Simulation summary

PBE0-D3(BJ) predicts that the gas-phase reaction Hf(iPr)(NMe2)3 → Hf(NMe2)3 + iPr has an initial-state Hf-C bond length for the ligand that is lost of 2.251 Å, a summed Wiberg-Mayer bond order to the departing ligand of 0.74, a relaxed bond stiffness (inverse compliance) of the bond being cleaved of 170 N/m, a QTAIM charge of the leaving ligand in the reactant of -0.59 e and a vertical electronic dissociation energy (unrelaxed fragments) of 332 kJ mol⁻¹.
PBE0-D3(BJ) gives the gas-phase reaction Hf(tBu)Cl3 → HfCl3 + tBu an initial-state Hf-C bond length for the ligand that is lost of 2.174 Å, a summed Wiberg-Mayer bond order to the departing ligand of 0.83, a relaxed bond stiffness (inverse compliance) of the bond being cleaved of 205 N/m, a QTAIM charge of the leaving ligand in the reactant of -0.44 e and a vertical electronic dissociation energy (unrelaxed fragments) of 322 kJ mol⁻¹.
PBE0-D3(BJ) gives the gas-phase reaction Hf(vinyl)4 → Hf(vinyl)3 + vinyl an initial-state Hf-C bond length for the ligand that is lost of 2.177 Å, a summed Wiberg-Mayer bond order to the departing ligand of 0.85, a relaxed bond stiffness (inverse compliance) of the bond being cleaved of 182 N/m, a QTAIM charge of the leaving ligand in the reactant of -0.57 e and a vertical electronic dissociation energy (unrelaxed fragments) of 402 kJ mol⁻¹.
PBE0-D3(BJ) gives the gas-phase reaction HfEt(NMe2)3 → Hf(NMe2)3 + Et an initial-state Hf-C bond length for the ligand that is lost of 2.243 Å, a summed Wiberg-Mayer bond order to the departing ligand of 0.77, a relaxed bond stiffness (inverse compliance) of the bond being cleaved of 174 N/m, a QTAIM charge of the leaving ligand in the reactant of -0.60 e and a vertical electronic dissociation energy (unrelaxed fragments) of 351 kJ mol⁻¹.